Mg2Pt3As (R-3m) was studied in rev-vdW-DF2, where its atomic volume equals 17.0 A^3/atom.